Calculated properties

According to DFT-PBEsol, a neutral Te vacancy in Zr3Te2S (R32) (24-atom cell) has a calculated gap between filled and empty levels of 0.000 eV. At the DFT-PBE level, Sc4InGa (P-6m2) shows a lattice constant a of 4.951 Å, a lattice constant c of 6.211 Å, a density of 4.588 g/cm³, a mean distance to the nearest neighbour of 2.924 Å and a shortest distance between two atoms of 2.859 Å. According to SevenNet-0 (machine-learned potential), MnCo₂ZnF₈ (Pm, monoclinic) has a transverse speed of sound in a polycrystal of 2.457 km/s and an elastic Debye temperature of 353.9 K. At the DFT-r2SCAN level, a N atom occupying an O lattice site in cubic antiperovskite Li₃OCl (substituted fraction x = 1/8) shows a lattice constant a of 3.862 Å, a mean distance from the doped site to its 6 nearest neighbours of 1.986 Å and a change in volume per atom of 1.832 %. According to DFT-r2SCAN, MgCoO₂ (Pmn2₁, orthorhombic) (remark: not the ground state) has a largest spin moment on one atom of 2.451 μB. According to DFT-PBE, an Ag atom occupying an Ir lattice site in RuIr (R3̄m, rhombohedral) (substituted fraction x = 1/16) has a substitution energy of 1.88 eV. According to PET-MAD-S 1.6 (machine-learned potential), a neutral Pd vacancy (next to 12 Pd) in PtPd4 (R-3m) (35-atom cell, Pd-rich) has a formation energy of 1.52 eV. According to DFT-PBEsol, ZrSn₂GeO₈ (I4̄, tetragonal) has a formation energy of -2.14 eV/atom.